compound & system & method & mean Y-O bond length [Å] & mean Y-B bond length [Å] & shortest intermolecular H-H contact [Å] & shortest intermolecular C-H contact [Å] & shortest intermolecular B-H contact [Å] \\
\hline
solid Y(C2H12B2N)3(thf) (C2H12B2N has SMILES [BH3-][N+]([BH3-])(C)C) & molecular crystal, space group Pca21, 8 formula units per primitive cell & rev-vdW-DF2 & 2.447 & 2.783 & 1.90 & 2.72 & 2.89 \\